[PBE0-D3(BJ)//ωB97X-D3(BJ)] the gas-phase ion-pair formation e⁻ + Ni(NH2)2 → Ni(NH2)⁺ + NH2⁻ + e⁻ (remark: not checked against measurements): thermochemical threshold energy at 0 K = 10.29 eV
[B2GP-PLYP-D3(BJ)//ωB97X-D3(BJ)] gas-phase dissociative electron attachment e⁻ + As(NMe2) → As⁻ + NMe2 (remark: not checked against measurements; a ground state's spin is unsure): thermochemical threshold energy at 0 K = 1.51 eV
[r2SCAN-D4//ωB97X-D3(BJ)] gas-phase dissociative ionization e⁻ + AlMe2(SiMe3) → AlMe2⁺ + SiMe3 + 2 e⁻ (remark: not checked against measurements): thermochemical threshold energy at 0 K = 8.96 eV
[r2SCAN-D4//ωB97X-D3(BJ)] the gas-phase dissociative ionization e⁻ + Ni(CO)(PMe3) → Ni(PMe3) + CO⁺ + 2 e⁻ (remark: not checked against measurements; a ground state's spin is unsure): thermochemical threshold energy at 0 K = 16.42 eV
[PBE0-D3(BJ)//ωB97X-D3(BJ)] gas-phase dissociative electron attachment e⁻ + Li(Me-amd) → Li + Me-amd⁻, Me-amd: N,N'-dimethylacetamidinato (remark: not checked against measurements): thermochemical threshold energy at 0 K = 1.99 eV
[ωB97M-V//ωB97X-D3(BJ)] gas-phase ion-pair formation e⁻ + SiI(OMe) → Si(OMe)⁺ + I⁻ + e⁻ (remark: not checked against measurements): thermochemical threshold energy at 0 K = 6.25 eV
[ωB97M-V//ωB97X-D3(BJ)] PHBr⁺ formation from gas-phase PH2Br (e⁻ + PH2Br → PHBr⁺ + H + 2e⁻) (remark: not checked against measurements): thermochemical threshold energy at 0 K = 12.11 eV
[ωB97M-V//ωB97X-D3(BJ)] gas-phase dissociative ionization e⁻ + CH3CF2 → CH2=CF2 + H⁺ + 2 e⁻, parent molecule: 1,1-difluoroethyl radical (remark: not checked against measurements): thermochemical threshold energy at 0 K = 15.11 eV
[B2GP-PLYP-D3(BJ)//ωB97X-D3(BJ)] gas-phase dissociative ionization e⁻ + Zn(acac) → Zn⁺ + acac + 2 e⁻, acac: acetylacetonato (remark: not checked against measurements): thermochemical threshold energy at 0 K = 11.10 eV
[r2SCAN-D4//ωB97X-D3(BJ)] gas-phase ion-pair formation e⁻ + Ru(CO)3(NCMe) → Ru(CO)2(NCMe)⁻ + CO⁺ + e⁻, NCMe: acetonitrile (remark: not checked against measurements): thermochemical threshold energy at 0 K = 14.61 eV
[r2SCAN-D4//ωB97X-D3(BJ)] gas-phase ion-pair formation e⁻ + Ir(MeCp) → Ir⁻ + MeCp⁺ + e⁻ (remark: not checked against measurements; a ground state's spin is unsure): thermochemical threshold energy at 0 K = 9.25 eV
[PBE0-D3(BJ)//ωB97X-D3(BJ)] gas-phase dissociative ionization e⁻ + Si(NH2)(OMe)2 → Si(NH2)(OMe)⁺ + OCH3 + 2 e⁻ (remark: not checked against measurements): thermochemical threshold energy at 0 K = 10.94 eV
[CCSD(T)//ωB97X-D3(BJ)] gas-phase dissociative ionization e⁻ + dmp → (CH3)2NCH2CH2 + CH2⁺ + 2 e⁻, parent molecule: 3-dimethylaminopropyl radical (remark: not checked against measurements): thermochemical threshold energy at 0 K = 14.51 eV
[PBE0-D3(BJ)//ωB97X-D3(BJ)] gas-phase ion-pair formation e⁻ + HfCp(NMe2)3 → HfCp(NMe2)2⁺ + NMe2⁻ + e⁻ (remark: not checked against measurements): thermochemical threshold energy at 0 K = 8.55 eV
[ωB97M-V//ωB97X-D3(BJ)] dissociative electron attachment to gas-phase AsO(OH)2 producing AsO(OH)⁻ and OH (remark: not checked against measurements): thermochemical threshold energy at 0 K = 0.60 eV
[B2GP-PLYP-D3(BJ)//ωB97X-D3(BJ)] gas-phase ion-pair formation e⁻ + TeHEt → TeH⁻ + C2H5⁺ + e⁻ (remark: not checked against measurements): thermochemical threshold energy at 0 K = 8.24 eV
[r2SCAN-D4//ωB97X-D3(BJ)] gas-phase dissociative electron attachment e⁻ + Ta(NtBu)Br2 → Ta(NtBu)Br⁻ + Br (remark: not checked against measurements; includes a large, rough spin-orbit shift): thermochemical threshold energy at 0 K = 3.17 eV
[PBE0-D3(BJ)//ωB97X-D3(BJ)] gas-phase DEA channel Zr(SiCl3)Cl3 + e⁻ → Zr(SiCl3)Cl2⁻ (rearranged) + Cl (remark: not checked against measurements): thermochemical threshold energy at 0 K = 0.98 eV
[B2GP-PLYP-D3(BJ)//ωB97X-D3(BJ)] the gas-phase dissociative ionization e⁻ + AlCl3(PH3) → AlCl2(PH3) + Cl⁺ + 2 e⁻ (remark: not checked against measurements): thermochemical threshold energy at 0 K = 18.06 eV
[B2GP-PLYP-D3(BJ)//ωB97X-D3(BJ)] the gas-phase ion-pair formation e⁻ + InCpCl2 → InCl2⁻ + Cp⁺ + e⁻ (remark: not checked against measurements): thermochemical threshold energy at 0 K = 7.15 eV
[ωB97M-V//ωB97X-D3(BJ)] gas-phase dissociative electron attachment e⁻ + TaF4(OSiMe3) → TaF3(OSiMe3) + F⁻ (remark: not checked against measurements): thermochemical threshold energy at 0 K = 2.77 eV
[CCSD(T)//ωB97X-D3(BJ)] gas-phase dissociative electron attachment e⁻ + SiH3(OPh) → SiH3⁻ + OPh (remark: not checked against measurements): thermochemical threshold energy at 0 K = 2.62 eV
[ωB97M-V//ωB97X-D3(BJ)] gas-phase dissociative ionization e⁻ + Ga(C5Me5)Me → GaMe + C5Me5⁺ + 2 e⁻ (remark: not checked against measurements): thermochemical threshold energy at 0 K = 7.86 eV
[r2SCAN-D4//ωB97X-D3(BJ)] formation of the NH2⁺ fragment ion via e⁻ + Ti(NH2) → Ti + NH2⁺ + 2e⁻ in the gas phase (remark: not checked against measurements; a ground state's spin is unsure): thermochemical threshold energy at 0 K = 15.08 eV
[r2SCAN-D4//ωB97X-D3(BJ)] dissociative electron attachment to gas-phase SiH2(C2H4) producing SiH2⁻ and C2H4 (remark: not checked against measurements): thermochemical threshold energy at 0 K = 0.82 eV
[B2GP-PLYP-D3(BJ)//ωB97X-D3(BJ)] the gas-phase dissociative ionization e⁻ + GeH2(NH2)2 → GeH2(NH2)⁺ + NH2 + 2 e⁻ (remark: not checked against measurements): thermochemical threshold energy at 0 K = 10.36 eV
[r2SCAN-D4//ωB97X-D3(BJ)] gas-phase DEA channel ZrCl4(py) + e⁻ → ZrCl4⁻ + py, py: pyridine (remark: not checked against measurements): thermochemical threshold energy at 0 K = -0.58 eV
[CCSD(T)//ωB97X-D3(BJ)] dissociative electron attachment to gas-phase YCl3(PH3) giving YCl2(PH3)⁻ (a weakly bound complex of fragments) + Cl (remark: not checked against measurements; a ground state's spin is unsure): thermochemical threshold energy at 0 K = 4.41 eV
[PBE0-D3(BJ)//ωB97X-D3(BJ)] the gas-phase dissociative ionization e⁻ + Ru(CO)2(NH3) → Ru(CO)2⁺ + NH3 + 2 e⁻ (remark: not checked against measurements): thermochemical threshold energy at 0 K = 8.87 eV
[B2GP-PLYP-D3(BJ)//ωB97X-D3(BJ)] gas-phase dissociative ionization e⁻ + CdMe → Cd + CH3⁺ + 2 e⁻ (remark: not checked against measurements): thermochemical threshold energy at 0 K = 10.13 eV
[r2SCAN-D4//ωB97X-D3(BJ)] gas-phase dissociative electron attachment e⁻ + IrCp(CO)(NH3) → IrCp(CO)⁻ + NH3 (remark: not checked against measurements): thermochemical threshold energy at 0 K = -0.18 eV
[CCSD(T)//ωB97X-D3(BJ)] O⁻ + Ni(OH)⁺ ion-pair channel of gas-phase NiO(OH) under electron impact (remark: not checked against measurements): thermochemical threshold energy at 0 K = 10.88 eV